DFT results

r2SCAN+D3(BJ) run on trigonal InGa5S6 (space group P3m1, no. 156), Ge substitutional on In (Ge_In), 1/4 substitution (remark: doubtful: the moment doesn't fit the electron count, so bands are partly filled on this k-mesh) finished: net spin moment of the cell = 0.778 μB, largest spin moment on one atom = 0.141 μB
mTASK run on CsNaTiO3 (space group Cmcm), Ga substituting for Ti, 1 in 8 finished: net spin moment of the cell = 1 μB, largest spin moment on one atom = 0.772 μB
r²SCAN run on trigonal Ca2AsI (space group P3m1, no. 156), Sn substitutional on As (Sn_As), 11.1% Sn doping finished: net spin moment of the cell = 0.999 μB, largest spin moment on one atom = 0.289 μB
r²SCAN run on monoclinic K3AlO3 (space group C2/m, no. 12), neutral K vacancy (V_K) (site 2 of 3), 28 atoms per supercell finished: net spin moment of the cell = 1 μB, largest spin moment on one atom = 0.175 μB
SCAN+rVV10 run on zinc-blende MgSe (space group F-43m), Cr substituting for Mg, 12.5% Cr finished: net spin moment of the cell = 4 μB, largest spin moment on one atom = 3.780 μB
r²SCAN run on trirutile MgTa2O6, Te substitutional on Mg (Te_Mg), 1/4 substitution (remark: doubtful: the moment doesn't fit the electron count, so bands are partly filled on this k-mesh) finished: net spin moment of the cell = 1.63 μB, largest spin moment on one atom = 0.286 μB
r²SCAN run on cubic K2FeO6I (space group Fm-3m, no. 225), neutral Fe vacancy (V_Fe), 40 atoms per supercell (remark: not the ground state) finished: net spin moment of the cell = 18 μB, largest spin moment on one atom = 4.017 μB
r²SCAN run on rhombohedral BaCa2As2O8 (space group R-3, no. 148), neutral Ca vacancy (V_Ca), 26 atoms per supercell finished: net spin moment of the cell = 1.999 μB, largest spin moment on one atom = 0.304 μB